Calculations on full-Heusler Fe2NbAl [Fm-3m, No. 225] with HSE06+SOC yield an intrinsic thermopower at 600 K of -103 uV/K and an intrinsic thermopower at 900 K of -78 uV/K.
Calculations on the lanthanum iridium telluride La4IrTe3 [Cmmm, No. 65] with r2SCAN+rVV10 yield a modulus of rigidity of 28.6 GPa, a Young's modulus of 73.9 GPa, a Poisson's ratio σ of 0.29 and a universal anisotropy factor AU of 0.90.